Q: What does r²SCAN+rVV10 give for the reaction OH* + BuSH → SBu* + H2O (BuSH = butanethiol) on disordered RuO$_2$ on Ru(0001) with an OH density of 3.8 nm⁻² (ruthenium native-oxide model) (1.57 nm² surface unit cell) (remark: one patch of a glass that a learned potential made; other bonds change too)?
A: The Ru–S bond length of the newly formed bond in the product is 2.47 Å.